Calculated properties

crystal	symmetry	system	theory	remark	result	experiment
beta-GaAlO<sub>3</sub>	-	(100)-oriented surface, film thickness 11.9 Å	r2SCAN meta-GGA	-	surface energy γ 0.63 J m-2	-
CoPtRhCuAl8	Cmmm	-	SCAN	doubtful: it includes the strain energy of another functional's geometry	formation energy -0.55 eV atom⁻¹	-
FeB<sub>4</sub>	Pnnm	(001)-oriented surface, film thickness 7.5 Å	DFT-LDA	doubtful	work function φ 5.63 eV	-
CdZnSSe	P3m1	(11-20)-oriented surface, film thickness 8.1 Å	Stillinger-Weber (force field)	-	surface energy γ 0.93 J m-2	-
NbWMo<sub>2</sub>S<sub>8</sub>	P1	neutral sulfur vacancy (site 3 of 8), 24 atoms per supercell, pure elements as reference	r2SCAN+rVV10	doubtful: it includes the strain energy of another functional's geometry	defect formation energy 3.71 eV	-
Cs2LaYZn2Te6	C2/m	-	PET-MAD-S 1.6 (machine-learned potential)	-	transverse elastic wave velocity in the polycrystal 1.485 km/s; Debye temperature from elastic constants 146.0 K	-
Ge<sub>2</sub>Sb<sub>2</sub>Te<sub>5</sub>	Cm	(010)-oriented surface, film thickness 6.0 Å	DFT (PBE)	-	E<sub>vac</sub> − E<sub>CBM</sub> 3.95 eV	-
GaN	-	(11-20)-oriented surface, film thickness 4.8 Å	PBE0@PBE	-	calculated minimum vertical band gap 3.280 eV	bulk GaN (wurtzite, P63mc): band gap 3.45 eV (298 K)